Calculated properties

With PBE+D4, we obtain for a sheet of LiBr a lowest optical phonon frequency at Γ (imaginary shown as negative) of 62.99 cm^-1.
With GGA-PBEsol, we obtain for Ge3 Sn5 (#215) an average volume per atom of 30.0 Å3/atom.